First-principles data

intermetallic Y₄ZrAl₅ (P4/mmm) was studied in r2SCAN+rVV10, where its electronic DOS in a window of about ±0.2 eV centered on the Fermi energy equals 0.531 states/eV per atom.
Na₂CaPbBr₆ (sodium calcium lead bromide) (R3) was studied in r2SCAN, where its cell volume per atom equals 32.3 Å3/atom.
HfTiGe2O8 (Cm) was studied in PBEsol, where its cell volume per atom equals 11.6 Å3/atom.
NaLiGeF₆ (P312) was studied in r2SCAN, where its E_form equals -2.95 eV/atom.
Within HISS, VRh3 (Pm-3m) (-1.2% uniaxial strain along [001]) is found to have a calculated VBM–CBM gap of 0.00 eV.
Within PET-OMat-S (machine-learned potential), Si6GeCSn4 (C2) is found to have an E_form of 0.28 eV/atom.
Within SevenNet-0 (machine-learned potential), intermetallic CaMgAu₂Sn (I4̄m2) is found to have an arithmetic mean of the Voigt and Reuss shear moduli of 10.35 GPa, a polycrystalline Young's modulus (Hill) of 29.45 GPa, a second-order elastic constant C11 of 67.92 GPa, a second-order elastic constant C12 of 56.36 GPa, a second-order elastic constant C13 of 57.62 GPa and a second-order elastic constant C33 of 111.0 GPa.
Ag₂CuSnS₄ (silver copper tin sulfide) (I4̄) was studied in vdW-DF3-opt2, where its E_form equals -0.31 eV/atom.
PtPdNi2Si2 (P4mm) (-1.6% uniaxial strain along [001]) was studied in LAK, where its electronic DOS in a window of about ±0.2 eV centered on the Fermi energy equals 0.154 states/eV per atom, its strain energy equals 2.345 meV per atom and its stress along the uniaxial loading direction (positive for tension) equals -4.076 GPa.
Within HSE06, intermetallic TaPdCu₄ (F4̄3m) is found to have a calculated VBM–CBM gap of 0.00 eV.
SrSiSO₆ (P312) was studied in r2SCAN+rVV10 (remark: doubtful), where its hole effective mass (harmonic mean over directions) equals 4.626 m_e.
Within GAM, SnSe₂ (tin diselenide) (I4̄2d) (-4.5% uniaxial deformation along [110]) is found to have a strain energy of 2.703 meV per atom and a stress along the uniaxial loading direction (positive for tension) of -0.509 GPa.
Within SevenNet-0 (machine-learned potential), ScMoSnN (scandium molybdenum tin nitride) (P6̄m2) is found to have a K_0 of 179 GPa.
Within HSE06, intermetallic Y₃PdZn₂ (P4/mmm) is found to have a lowest optical phonon frequency at Γ (imaginary shown as negative) of 71.29 cm⁻¹.
Within r2SCAN, intermetallic Ba₂Zn (I4/mmm) is found to have a ρ_ph(300 K) in the ab plane of 41.33 μΩ·cm, a phonon-induced electrical resistivity in the c direction at 300 K of 55.05 μΩ·cm, a λ_ep of 0.499 and an electron mean free path (EMFP) at 300 K of 4.550 nm.
Within LDA, FeN₄ (iron tetranitride) (P1̄) (biaxially strained by -2% in the (001) plane) is found to have a magnetic moment per atom of 0.03 μ_B/atom.
Within PBEsol, Zn2Sb2O7 (C2/m) is found to have a mean Zn-site bond distance (CN = 6) of 2.242 angstrom.
RuTaO4 (I41md) was studied in PBEsol+DMFT, where its calculated VBM–CBM gap equals 0.00 eV.
Within HSE06, intermetallic Y₃RhZn₂ (P4/mmm) is found to have an electronic DOS in a window of about ±0.2 eV centered on the Fermi energy of 0.594 states/eV per atom.
Within HSE06, CaAl2Te4 (I422) (remark: doubtful) is found to have a hole effective mass (harmonic mean over directions) of 0.299 m_e.
Within HSE06, Pd4AuSn (C2/m) is found to have an electronic DOS in a window of about ±0.2 eV centered on the Fermi energy of 0.296 states/eV per atom.
Within PBEsol+DMFT, RbCrS₂ (rubidium chromium sulfide) (R3m) is found to have a largest screened d-shell local moment in the paramagnetic phase of 3.155 Bohr magnetons and a max. instantaneous d moment of 3.353 Bohr magnetons.
PtNiGa (P63/mmc) was studied in HSE06, where its electronic DOS in a window of about ±0.2 eV centered on the Fermi energy equals 0.225 states/eV per atom.
Within r2SCAN, BaBiPO₆ (P312) is found to have an electron effective mass of 0.51 m_e.